First-principles data

[r²SCAN+D3(BJ)] monoclinic C10Br8 (space group P21/c): ρ = 3.280 g/cc, average nearest-neighbour interatomic distance = 1.611 Å, a = 10.04 Å, unit cell dimension b = 9.648 Å, c = 8.273 Å, interaxial angle β in the conventional cell = 106.3 °
[DFT (PBEsol)] tetragonal MnAu3 (space group I4/mmm) (remark: not the ground state): average volume per atom = 16 Å³ per atom
[r2SCAN meta-GGA] trigonal Pt2Ti3Si4 (space group P3m1): formation energy per atom = -0.5 eV atom⁻¹
[r2SCAN meta-GGA] Nb3Mo3PbGe (space group R3), +2% uniaxial strain along [0001]: average volume per atom = 17 Å³ per atom